formula	space group	method	result
ZrNi5P2	Immm	DFT (r2SCAN)	electric field gradient V_zz at Zr -2.52 ×10²¹ V/m²; asymmetry parameter of the electric field gradient at Zr 0.93; absolute value of eQV_zz/h at the zirconium nucleus 10.7 MHz; frequency of the uppermost Zr NQR line 2.87 MHz; electric field gradient V_zz at P 1.97 ×10²¹ V/m²; asymmetry parameter of the electric field gradient at P 0.09
HfTiAs	P4/nmm	DFT (r2SCAN)	electric field gradient V_zz at Hf -13.9 ×10²¹ V/m²; asymmetry parameter of the electric field gradient at Hf 0.00; absolute value of eQV_zz/h at the hafnium nucleus 1129 MHz; frequency of the uppermost Hf NQR line 242 MHz; electric field gradient V_zz at Ti 1.27 ×10²¹ V/m²; asymmetry parameter of the electric field gradient at Ti 0.00
Zr2N2Se	P63/mmc	DFT (r2SCAN)	electric field gradient V_zz at Zr 3.13 ×10²¹ V/m²; asymmetry parameter of the electric field gradient at Zr 0.00; absolute value of eQV_zz/h at the zirconium nucleus 13.3 MHz; frequency of the uppermost Zr NQR line 3.99 MHz; electric field gradient V_zz at N -0.73 ×10²¹ V/m²; asymmetry parameter of the electric field gradient at N 0.00
Yb(NH2)2	I41/amd	DFT (r2SCAN)	electric field gradient V_zz at N -7.19 ×10²¹ V/m²; asymmetry parameter of the electric field gradient at N 0.85; absolute value of eQV_zz/h at the nitrogen nucleus 3.55 MHz; frequency of the uppermost N NQR line 3.42 MHz; electric field gradient V_zz at H 3.61 ×10²¹ V/m²; asymmetry parameter of the electric field gradient at H 0.08
Sr2PaSe4	Pbam	r²SCAN+rVV10	electric field gradient V_zz at Sr 3.57 ×10²¹ V/m²; asymmetry parameter of the electric field gradient at Sr 0.70; absolute value of eQV_zz/h at the strontium nucleus 26.3 MHz; frequency of the uppermost Sr NQR line 4.21 MHz
SrCaAg	I4mm	DFT (r2SCAN)	electric field gradient V_zz at Sr -1.55 ×10²¹ V/m²; asymmetry parameter of the electric field gradient at Sr 0.00; absolute value of eQV_zz/h at the strontium nucleus 11.4 MHz; frequency of the uppermost Sr NQR line 1.90 MHz; electric field gradient V_zz at Ca 0.65 ×10²¹ V/m²; asymmetry parameter of the electric field gradient at Ca 0.00
Li2ZnSnO4	Pc	DFT (r2SCAN)	electric field gradient V_zz at Zn -1.61 ×10²¹ V/m²; asymmetry parameter of the electric field gradient at Zn 0.60; absolute value of eQV_zz/h at the zinc nucleus 4.75 MHz; frequency of the uppermost Zn NQR line 1.34 MHz; electric field gradient V_zz at Sn -2.90 ×10²¹ V/m²; asymmetry parameter of the electric field gradient at Sn 0.73
RhPt8Ga6	R-3	DFT (r2SCAN)	electric field gradient V_zz at Rh -2.06 ×10²¹ V/m²; asymmetry parameter of the electric field gradient at Rh 0.00; electric field gradient V_zz at Ga 2.06 ×10²¹ V/m²; asymmetry parameter of the electric field gradient at Ga 0.34; absolute value of eQV_zz/h at the gallium nucleus 8.52 MHz; frequency of the uppermost Ga NQR line 4.34 MHz